Simulation summary

compound  space group  case  theory  remark  result
reaction Ru(PhEt)(chd)* → Ru(cyclo[CH2CHCHCHCHCH])(PhEt)* + H* on Ru(10-15)  -  PhEt: ethylbenzene, chd: 1,3-cyclohexadiene  rev-vdW-DF2  -  stretched C-H bond length in the TS geometry (bond breaking) 1.51 angstrom; modulus of the imaginary harmonic frequency of the transition structure on a rigid slab 827 cm⁻¹; net Bader charge of the adsorbate at the transition state -0.69 e; ZPVE correction to the forward barrier height -0.13 eV
*MoO(NH)Cl3 → *MoO(HCl)NCl2 on β-Mo2N(001) (Mo/N termination)  -  -  RPBE//rev-vdW-DF2  this method puts whole depositions too far uphill  reaction energy at infinite separation of the adsorbed species 1.32 eV
wurtzite AlN  -  P_Al defect, charge +1, spin 1/2, about Cs symmetry, nucleus: Al with 4 N at 1.87 to 1.93 Å, 3.18 Å from the atom with the most spin  PBEsol on HSE06 geometries  this charge is never the stable one  ²⁷Al nuclear quadrupole coupling constant (NQCC) 4.35 MHz; net spin within the atom's Voronoi cell 0.029 electrons
Ru monomer at a close-packed step on Rh(100)  -  -  transition-state theory on r²SCAN+rVV10 with PBEsol's prefactor  this method missed its lab check on barriers; the program warned about an electronic state; functionals disagree on its spin; the slab's magnetism may be an artefact  intralayer hop rate per path on the terrace, 25 °C 3.2e-06 s⁻¹; intralayer hop rate per path on the terrace, 100 °C 0.013 s⁻¹; intralayer hop rate per path on the terrace, 250 °C 170 s⁻¹; intralayer hop rate per path on the terrace, 400 °C 32000 s⁻¹
substitutional C on one Si site 4.6 Å below the Si-terminated NiSi2(111) surface  -  C shifts off the site during geometry optimization  rev-vdW-DF2  a whole plane shifted sideways, so it may depend on the slab's size  z(C) − z(top atoms of clean surface) -4.84 angstrom; displacement Δr of C from its nominal lattice site 0.96 angstrom; C–Si nearest-neighbour distance 1.92 angstrom; C–Ni nearest-neighbour distance 2.14 angstrom; Bader charge on C -1.49 e; largest shift in a host atom's position 0.41 angstrom
gas-phase reaction GaH2 → GaH + H  -  -  CCSD(T)//PBE0-D3(BJ)  not checked against measurements  bond dissociation enthalpy at 298 K 158.3 kJ mol⁻¹
GaN  P63mc  Ge on Ga's site at the threading mixed (a+c) dislocation, Burgers vector 1/3⟨11-23⟩, line along [0001], glide plane (1-100), lowest core structure found, one defect per 10.4 Å of line  r²SCAN  -  dNN(Ge) at the dislocation core, q = +1 1.82 angstrom; Loewdin partial charge of the germanium atom at the dislocation core, for overall defect charge +1 1.26 e; distance of the lowest-energy site from the dislocation core centre, charge state +1 2.2 angstrom; excess Voronoi volume of its most stable site in the clean dislocation core, for charge state +1 1.9 %
gaseous c-C3F6  -  name: hexafluorocyclopropane  CCSD(T)//ωB97X-D3(BJ)  not checked against measurements  adiabatic ionisation energy to the rearranged cation 10.27 eV; first VDE of the corresponding monoanion 1.77 eV
Ir–ligand bond breaking in Ir(CH3C(CH2)CH3)(CO)3* to produce Ir(CO)3* + CH3C(CH2)CH3* on the Al/Ir-terminated IrAl(110) slab  -  -  harmonic transition-state theory on optB88-vdW//rev-vdW-DF2  the same calculation in rev-vdW-DF2 missed its lab check on barriers; no saddle, and the path may rise further  200 °C forward rate constant, log10(k/s⁻¹) 11.8; 300 °C forward rate constant, log10(k/s⁻¹) 12.1; 400 °C forward rate constant, log10(k/s⁻¹) 12.2; log10 of the backward rate constant in site⁻¹ s⁻¹ at 300 °C and unit coverages 8.3
free-standing ZrO2 slab (parent phase: tetragonal P42/nmc, orientation: (110), cation layers: 4)  -  orientation given in the axes of a 3.6 × 3.6 × 5.2 Å cell, both faces clean, constrained to its original symmetry  r²SCAN+rVV10  not checked against measurements; keeps its phase only while its symmetry is held  ECN of cation layer 1 from each surface, averaged over the two sides 5.0; ECN of cation layer 2 from each surface, averaged over the two sides 6.1
clean W(110) surface  -  reaction Hf(NMe2)4 → C8H23HfN4* + H* (by C-H scission; Hf(NMe2)4 = tetrakis(dimethylamido)hafnium) at a full inhibitor layer of 2,2,6,6-tetramethyl-3,5-heptanedione (enol) (bound by Hthd → C11H19O2* + ½ H2; 1.3 per nm²), less one molecule per cell,, 1.48 nm² supercell  r²SCAN+rVV10  -  Bader charge of the reacting W atom at the transition state 0.19 e; Bader charge of the reacting C atom at the transition state 0.16 e; Bader charge of the reacting H atom at the transition state -0.15 e
wz-AlN:In (25 at.% of cations) with In in unbroken [0001] columns  -  lowest unconstrained ferroelectric switching pathway identified for 48 f.u., Al36In12N48 supercell, zero external stress  r²SCAN  not checked against measurements  polarisation switching barrier 92.2 meV per formula unit
gas-phase negative-ion formation process RuF + e⁻ → F⁻ + Ru  -  -  PBE0-D3(BJ)//ωB97X-D3(BJ)  not checked against measurements; includes a large, rough spin-orbit shift; an atom's spin-orbit lowering may be too small  Eth (thermochemical, 0 K) 0.98 eV
amorphous In-Ga-Zn oxide (In:Ga:Zn = 2:1:2)  -  O atom (bonded to 4 In at 2.12 to 2.25 Å), defect-free, quenched sample 1  HSE06 on r²SCAN geometries  such values missed their lab check; a learned potential made the glass  C_Q (e²qQ/h) of ¹⁷O 1.30 MHz
Hf0.5Zr0.5O2:Ca (Pca2₁, 3.12% cation-site substitution, 1.56% of O sites vacant for charge balance)  -  (001) film with εxx = εyy = -1% in the film plane, one Zr16Hf15CaO63 SQS supercell, homogeneous reversal via space group Pbcm, O atoms traversing the cation planes  r²SCAN+rVV10  -  saddle-point volume per cation site 32.74 Å3; calculated energy gap (at the transition state) 3.64 eV
non-polar orthorhombic (Pbcn) HfO2 with Nb on 6.25% of the cation sites and N on 3.12% of the anion sites  -  stress-free, one quasi-random Hf30Nb2O62N2 cell  r²SCAN+rVV10  -  unit-cell volume per cation site 36.33 Å3
Hf0.5Zr0.5O2:Be (Pca2₁, 9.38% cation-site substitution, 4.69% of O sites vacant for charge balance)  -  stress-free, one Zr15Hf14Be3O61 SQS, monodomain, 1 = long axis, 3 = polarization direction with fluorite as the nonpolar reference  GGA-PBEsol  not checked against measurements  elastic stiffness constant C44 68 GPa; elastic stiffness constant C55 72 GPa; elastic stiffness constant C66 88 GPa
zircon-type HfSiO4  -  Vac_Hf defect, total magnetization (μB): 1 for q = -3, 0 for q = -4  HISS  one charge is never the lowest (negative U); the carrier changes its orbital on the way; such barriers missed their lab check, and real ones can be far lower  nonradiative hole capture barrier in the Marcus approximation, charge state -4 before capture 0.17 eV
Li interstitial in a-GeO2  -  +1 charge state, average over supercells  RPA on r²SCAN's orbitals  not checked against measurements; a learned potential made the glass; from 1 of 2 cells  change in the 10 Å migration barrier from the lowest site, relative to r2SCAN 0.03 eV
oxygen-deficient Al-doped rutile TiO2 (2 Ti-site Al and 1 O vacancy in 8 f.u.)  -  most stable configuration found, (101)-oriented film, +2% in-plane biaxial strain, P1 symmetry  r²SCAN+rVV10  not checked against measurements  strain energy with respect to the stress-free structure 24.6 meV per formula unit; ⟨σ∥⟩ (tension positive) 6.1 GPa
GeFI2⁺ formation from gas-phase GeFI3 (e⁻ + GeFI3 → GeFI2⁺ + I + 2e⁻)  -  -  PBE0-D3(BJ)//ωB97X-D3(BJ)  not checked against measurements  Eth (thermochemical, 0 K) 10.51 eV
clean (110) surface of RuAl  -  O atom (bonded to H and C, and to Ru of the surface) of intact adsorbed acetic acid, surface concentration Γ = 1.00 nm⁻²  PBEsol ΔSCF on r²SCAN+rVV10 geometries  not checked against measurements  ΔBE(O 1s) vs. O bonded to H and C in AcOH(g), bare-surface work function added -2.08 eV
Si0.5Ge0.5(100)-(2×1), with one H on each dimer atom  -  etch step (*Ge)2(*GeH)SiH + H2O(g) → (*Ge)(*GeH)SiH(OH) + *GeH (H2O breaking the Si-Ge back bond), at the Si that starts bonded to H at 1.49, Ge at 2.38, Ge at 2.39 and Ge at 2.45 Å, whose 2.39 Å bond breaks, 1.22 nm² cell  r²SCAN+rVV10  one random arrangement of the alloy  zero-point energy term ΔZPE in the reaction barrier from the adsorbed state -0.03 eV; ZPE correction to ETS (referenced to the separated reactants) 0.01 eV; vibrational zero-point correction to ΔE_ads of the unreacted molecule 0.04 eV; ΔZPE_rxn (separated reactants → product) 0.00 eV
the reaction SiCl3I* → SiCl3* + I* on Si-terminated TaSi2(10-12)  -  -  harmonic transition-state theory on RPBE//rev-vdW-DF2  the surface itself rearranges  log10 of the backward rate constant in site⁻¹ s⁻¹ at 300 °C and unit coverages 1.9
gaseous Ga(vinyl)2⁻  -  singlet, anion of: divinylgallium  ωB97X-D3(BJ)  -  ZPE 2.196 eV
bare CoSi2(111) slab whose topmost trilayer is Si–Co–Si  -  Al atom (in CH3AlCl; bonded to C and Cl, and to Co and 2 Si of the surface) of reacted AlMe2Cl (split into CH3AlCl (on Co and Si) and CH3 (on Si)), surface concentration Γ = 0.91 nm⁻²  r²SCAN ΔSCF on r²SCAN+rVV10 geometries  not checked against measurements; other products may be lower  Al 2p3/2 binding energy shift relative to Al bonded to 2 C and Cl in gas-phase AlMe2Cl, with the work function of the adsorbate-free surface added -2.01 eV; initial-state part of the Al 2p3/2 shift (relative to Al bonded to 2 C and Cl in gaseous AlMe2Cl, after adding the adsorbate-free surface's work function) 1.12 eV; final-state (screening) part of the Al 2p3/2 shift (relative to Al bonded to 2 C and Cl in gaseous AlMe2Cl, after adding the adsorbate-free surface's work function) -3.13 eV
HfO2:Ca (Pca2₁, 9.38% cation-site substitution, 4.69% of O sites vacant for charge balance)  -  stress-free, one Hf29Ca3O61 SQS, monodomain, 1 = long axis, 3 = polarization direction with fluorite as the nonpolar reference  GGA-PBEsol  not checked against measurements; the polar phase is strongly distorted; a more distorted form of the stress-free polar phase is lower  piezoelectric coefficient e33 -0.33 C/m²; piezoelectric coefficient e31 0.45 C/m²; piezoelectric coefficient e32 -1.10 C/m²; piezoelectric coefficient e15 0.32 C/m²; piezoelectric coefficient e24 0.57 C/m²
low quartz (SiO2)  -  Ir_i defect, spin magnetic moments of 2 and 1 μB in charge states +1 and 0, respectively, metastable in charge state +1  HSE  such barriers missed their lab check, and real ones can be far lower  classical e⁻ capture barrier (CCD curve crossing, q_initial = +1) 1.77 eV; Marcus electron-capture barrier, q = +1 0.49 eV; nonradiative hole capture barrier in the Marcus approximation, charge state 0 before capture 0.61 eV
GaAs (space group F-43m) doped with Se to 1.4×10²¹ cm⁻³ (6.25% substitution of As)  -  neutral dopants in a periodic supercell, undoped r2SCAN lattice parameters, without SOC  r²SCAN  the same calculation in HSE06 missed its lab check  calculated bandgap shift of the undoped host with the same number of added electrons and a uniform compensating background -0.008 eV
CH2CHCH2 on Ir(111) with 3.7 preadsorbed CH3C per nm²  -  surface cell area 1.61 nm²  rev-vdW-DF2  -  net charge of the adsorbed species by Bader analysis -0.11 e; change in surface work function after adsorption -0.23 eV; highest harmonic vibrational frequency of the adsorbate 3085 cm⁻¹
Lu3BC3  Cmcm  r2SCAN structure, axes a < b < c  r²SCAN + SOC  -  G/A (ballistic) across (001) 0.121 ×10¹⁵ S/m²; G/A (ballistic) across (100) 0.128 ×10¹⁵ S/m²; G/A (ballistic) across (010) 0.131 ×10¹⁵ S/m²; G/A (ballistic) across (110) 0.137 ×10¹⁵ S/m²; G/A (ballistic) across (101) 0.131 ×10¹⁵ S/m²; G/A (ballistic) across (011) 0.132 ×10¹⁵ S/m²
gaseous IF6  -  name: iodine hexafluoride  ωB97M-V//ωB97X-D3(BJ)  -  F 2p contribution to the orbital from which the electron is removed in vertical ionisation 66 %; I 5s contribution to the orbital from which the electron is removed in vertical ionisation 32 %; rms radius of the hole orbital for vertical ionization 1.8 angstrom